DFT results

CaNi2O3(O2) (space group Pmmn) was studied in HSE06, where its calculated band gap equals 1.91 eV.